DFT results

NbRuGe in P-6m2
functional: rev-vdW-DF2
elastic constant C13: 94.15 GPa
elastic constant C33: 359.5 GPa
elastic constant C44: 61.53 GPa
Poisson's ratio (Voigt–Reuss–Hill average): 0.325
longitudinal wave speed cL in a polycrystal: 5.818 km s⁻¹
transverse wave speed cT in a polycrystalline solid: 2.964 km s⁻¹

ordered BeCd0.5Zn0.5Te2 in P3m1, #156
functional: PBEsol+U
elastic constant C13: 28.42 GPa
elastic constant C33: 115.6 GPa
elastic constant C44: 19.35 GPa
Poisson's ratio (Voigt–Reuss–Hill average): 0.292
longitudinal wave speed cL in a polycrystal: 3.865 km s⁻¹
transverse wave speed cT in a polycrystalline solid: 2.095 km s⁻¹

ordered Rb0.5Na0.5ZnP in P-3m1, #164
functional: DFT-PBEsol
elastic constant C13: 13.57 GPa
elastic constant C33: 46.12 GPa
elastic constant C44: 18.42 GPa
Poisson's ratio (Voigt–Reuss–Hill average): 0.220
longitudinal wave speed cL in a polycrystal: 4.682 km s⁻¹
transverse wave speed cT in a polycrystalline solid: 2.806 km s⁻¹

CaCu2SiSe4 in I-42m, #121
functional: HSEsol
elastic constant C13: 52.48 GPa
elastic constant C33: 47.17 GPa
elastic constant C44: 21.38 GPa
Poisson's ratio (Voigt–Reuss–Hill average): 0.388
longitudinal wave speed cL in a polycrystal: 3.927 km s⁻¹
transverse wave speed cT in a polycrystalline solid: 1.683 km s⁻¹

ordered CsSnP0.5Sb0.5 in P3m1, #156
functional: SOGGA11
elastic constant C13: 7.31 GPa
elastic constant C33: 31.33 GPa
elastic constant C44: 9.29 GPa
Poisson's ratio (Voigt–Reuss–Hill average): 0.225
longitudinal wave speed cL in a polycrystal: 2.574 km s⁻¹
transverse wave speed cT in a polycrystalline solid: 1.533 km s⁻¹

YGaAl2N4 in P-42m, #111
functional: DFT-PBEsol
elastic constant C13: 140.0 GPa
elastic constant C33: 221.6 GPa
elastic constant C44: 74.58 GPa
Poisson's ratio (Voigt–Reuss–Hill average): 0.341
longitudinal wave speed cL in a polycrystal: 7.353 km s⁻¹
transverse wave speed cT in a polycrystalline solid: 3.611 km s⁻¹

SrSnSe2 in R-3m, #166
functional: DFT-PBEsol
elastic constant C13: 39.48 GPa
elastic constant C33: 77.19 GPa
elastic constant C44: 42.07 GPa
Poisson's ratio (Voigt–Reuss–Hill average): 0.268
longitudinal wave speed cL in a polycrystal: 4.038 km s⁻¹
transverse wave speed cT in a polycrystalline solid: 2.274 km s⁻¹

YIrH6 in R-3m, #166
functional: DFT (LDA)
elastic constant C13: 53.89 GPa
elastic constant C33: 155.4 GPa
elastic constant C44: 45.53 GPa
Poisson's ratio (Voigt–Reuss–Hill average): 0.252
longitudinal wave speed cL in a polycrystal: 4.718 km s⁻¹
transverse wave speed cT in a polycrystalline solid: 2.717 km s⁻¹